Calculated properties

| formula | symmetry | system | functional | result | experimental value |
|---|---|---|---|---|---|
| ordered Zr0.25Ti0.75O2 | P2/c | - | r²SCAN | ρ 4.79 g cm⁻³; energy relative to the most stable decomposition products 3 meV atom⁻¹; crystal binding energy relative to isolated atoms 6.97 eV atom⁻¹ | - |
| TlV3O8 (thallium vanadium oxide) | P2/c | - | r²SCAN+rVV10 | ρ 4.41 g cm⁻³; energy relative to the most stable decomposition products 69 meV atom⁻¹; crystal binding energy relative to isolated atoms 5.63 eV atom⁻¹ | - |
| RbSbO3 | R-3 | - | r²SCAN+rVV10 | ρ 5.19 g cm⁻³; energy relative to the most stable decomposition products -47 meV atom⁻¹; crystal binding energy relative to isolated atoms 4.23 eV atom⁻¹ | - |
| TaN2H2 | R-3m | - | vdW-DF-cx | ρ 8.16 g cm⁻³; energy relative to the most stable decomposition products 179 meV atom⁻¹; density of states at the Fermi level 0.30 per eV per atom | - |
| Mg2Mn3O8 (magnesium manganese oxide) | R-3m | - | r²SCAN+U | ρ 4.12 g cm⁻³ | - |
| LiBa24Sb6I29 | Cm | - | r²SCAN | ρ 4.12 g cm⁻³; energy relative to the most stable decomposition products 35 meV atom⁻¹; crystal binding energy relative to isolated atoms 3.55 eV atom⁻¹ | - |
| Ta4GeC2Sb2 | P63/mmc | - | r²SCAN | ρ 11.38 g cm⁻³; crystal binding energy relative to isolated atoms 6.65 eV atom⁻¹; density of states at the Fermi level 0.335 per eV per atom | - |
| YTi5Pt5AuGe6 | Pmm2 | - | PBEsol | ρ 9.88 g cm⁻³; energy relative to the most stable decomposition products 60 meV atom⁻¹ | - |
| Bi4Se | R-3m | - | r²SCAN+D4 | ρ 8.93 g cm⁻³; energy relative to the most stable decomposition products 15 meV atom⁻¹; density of states at the Fermi level 0.10 per eV per atom | - |
| Mg4Cd10SiTe16 | I-42m | - | r²SCAN+rVV10 | ρ 5.18 g cm⁻³; energy relative to the most stable decomposition products 49 meV atom⁻¹; crystal binding energy relative to isolated atoms 2.67 eV atom⁻¹ | - |
| Hf11N12 (hafnium nitride) | Cmcm | spin-restricted | r²SCAN | ρ 13.16 g cm⁻³; crystal binding energy relative to isolated atoms 7.42 eV atom⁻¹; density of states at the Fermi level 0.217 per eV per atom | - |
| BeAl2GeN4 | Pc | - | r²SCAN | ρ 4.04 g cm⁻³; energy relative to the most stable decomposition products 18 meV atom⁻¹; crystal binding energy relative to isolated atoms 5.42 eV atom⁻¹ | - |
| monoclinic LaTaO4 | - | - | r²SCAN | ρ 7.78 g cm⁻³; energy relative to the most stable decomposition products -54 meV atom⁻¹; crystal binding energy relative to isolated atoms 7.40 eV atom⁻¹ | - |
| Zn4GeTe5 | P3m1 | - | r²SCAN+rVV10 | ρ 5.77 g cm⁻³; energy relative to the most stable decomposition products 19 meV atom⁻¹; crystal binding energy relative to isolated atoms 2.75 eV atom⁻¹ | - |
| MgZrN2 (magnesium zirconium nitride) | I41/amd | - | r²SCAN | ρ 5.22 g cm⁻³; energy relative to the most stable decomposition products -111 meV atom⁻¹; crystal binding energy relative to isolated atoms 5.85 eV atom⁻¹ | - |
| Li8Cd2As2Se3 | R-3m | - | r²SCAN+rVV10 | ρ 3.89 g cm⁻³; energy relative to the most stable decomposition products 23 meV atom⁻¹; crystal binding energy relative to isolated atoms 3.05 eV atom⁻¹ | - |
| CuVMo3S8 | P21/c | - | r²SCAN | ρ 4.76 g cm⁻³; energy relative to the most stable decomposition products 35 meV atom⁻¹; crystal binding energy relative to isolated atoms 4.70 eV atom⁻¹ | - |
| Rb2MgSnS4 (rubidium magnesium tin sulfide) | I-42m | - | r²SCAN+rVV10 | ρ 3.48 g cm⁻³; energy relative to the most stable decomposition products 13 meV atom⁻¹; crystal binding energy relative to isolated atoms 3.64 eV atom⁻¹ | - |
| Na2S2O7 | C2/c | - | r²SCAN | ρ 2.76 g cm⁻³; crystal binding energy relative to isolated atoms 4.27 eV atom⁻¹ | Na2S2O7 (P-1): density = 2.66 g/cm³ (298 K) |
| Ti13Se10S16 | P-3m1 | - | r²SCAN+rVV10 | ρ 4.05 g cm⁻³; energy relative to the most stable decomposition products 37 meV atom⁻¹; crystal binding energy relative to isolated atoms 4.99 eV atom⁻¹; density of states at the Fermi level 0.21 per eV per atom | - |
| BeGa2GeAs4 | I-42m | - | r²SCAN | ρ 5.09 g cm⁻³; energy relative to the most stable decomposition products 10 meV atom⁻¹; crystal binding energy relative to isolated atoms 3.44 eV atom⁻¹ | - |
| NbPdTe4 (niobium palladium telluride) | P4/mcc | - | r²SCAN+rVV10 | ρ 7.77 g cm⁻³; energy relative to the most stable decomposition products 88 meV atom⁻¹; crystal binding energy relative to isolated atoms 3.90 eV atom⁻¹; density of states at the Fermi level 0.38 per eV per atom | - |
| intermetallic Ru2HfAl | Fm-3m | - | r²SCAN | ρ 11.20 g cm⁻³; energy relative to the most stable decomposition products 13 meV atom⁻¹; crystal binding energy relative to isolated atoms 6.43 eV atom⁻¹; density of states at the Fermi level 0.88 per eV per atom | - |
| Hf4Ta3Hg2B12 | P-3m1 | - | r²SCAN | ρ 12.74 g cm⁻³; crystal binding energy relative to isolated atoms 6.71 eV atom⁻¹; density of states at the Fermi level 0.229 per eV per atom | - |